First-principles data

(11-20)-oriented Hf2ZrNbN4 surface in R-3m, 4.7 Å film by MS-B86bl (remark: doubtful: it includes the strain energy of another functional's geometry) => surface energy γ 2.61 J/m^2